Computed values

DFT (PBEsol) predicts that an As-on-Te substitution (3-fold site) in SnReS2Te2 [Imm2] (25% As) has a density of states N(E) averaged over approximately EF ± 0.4 eV of 0.377 states/eV per atom.